Simulation summary

1. TiN(111) with a monolayer of O occupying the next N sites and an H:O ratio of 1:3 in that layer, versus amorphous SiO₂ with 4.1 OH per nm², initial uptake of MoCl5 after the inhibitor (dimethylamino)trimethylsilane (100 Pa; a full layer wherever it stays), precursor supplied at 10 Pa: transition-state theory on r2SCAN+rVV10 (no better than guessing on published processes) (remark: this method missed its lab check on sticking probabilities; first steps on ideal surfaces, not a film's selectivity; one patch of a glass that a learned potential made; the slab has a lower form; this approach missed its lab check on selectivity; uptake on oxidised TiN is rough) log10 of the uptake rate on oxidised TiN over that on SiO₂ at 250 °C 16.2